Calculated properties

compound, case, method, remark, A_iso(¹¹⁵In) [MHz], principal value of A(¹¹⁵In) with the smallest magnitude [MHz], ¹¹⁵In A-tensor principal value (middle by absolute value) [MHz], largest-magnitude eigenvalue of the In-115 hyperfine matrix [MHz]
amorphous InGaZnO₄ generated with a cooling rate of 270 K/ps, "In atom (neighbours O at 2.10, 2.11, 2.13 and 2.14 Å; nearest metal In at 3.12 Å; 2.18 Å from the defect) with the most spin in its sphere at an O vacancy (charge +1; the missing O was bonded to 2 In, 1 Ga and 1 Zn; nearest metals Ga at 1.9 Å, Zn at 2.0 Å, In at 2.2 Å, In at 2.3 Å and In at 3.7 Å)", HSE06 on r2SCAN geometries, not checked against measurements; a learned potential made the glass; it may ionize in a larger cell; this method's Ga and In couplings were 30 to 70% too small in two measured radicals; the isotropic part lacks core polarization; this form is never the stable one in HSE06, 1662, 1632, 1635, 1719